Simulation summary

[r2SCAN+rVV10] one O atom on freestanding graphene with a di-vacancy (remark: r2SCAN+rVV10 missed the one such barrier measured; the atom falls into the opening, which then holds it; leaving the opening costs more): barrier to pass through the sheet from where it lands = 0.00 eV
[HSE06-D3(BJ) on r2SCAN+rVV10 geometries] one B atom on suspended single-layer 1H-MoS2 with one upper-face S replaced by O (remark: r2SCAN+rVV10 missed the one such barrier measured; bonds of the sheet break open; a trap on the path costs more to leave; only between two bound sites, not for getting free; partly strain, at r2SCAN+rVV10's lattice constant): barrier to pass through the sheet from where it lands (from above) = 1.15 eV, barrier to pass through the sheet from where it lands (from below) = 1.20 eV
[r2SCAN+rVV10] lone Sn adatom on a suspended 1T-PtSe2 sheet, one layer thick, with a single Pt vacancy (remark: not checked against measurements; may not be converged; the atom pulls one of the sheet's from its place; a trap on the path costs more to leave; from below, a trap on the path costs more to leave; assumes that the spin changes freely; leaving the opening costs more): barrier to pass through the sheet from where it lands (from above) = 1.06 eV, barrier to pass through the sheet from where it lands (from below) = 1.15 eV
[HSE06-D3(BJ) on r2SCAN+rVV10 geometries] one Se atom on free-standing graphene with a divacancy whose 4 rim atoms each carry one H (remark: r2SCAN+rVV10 missed the one such barrier measured; the atom probably desorbs more easily than it passes; partly strain, at r2SCAN+rVV10's lattice constant): barrier to pass through the sheet from where it lands = 2.20 eV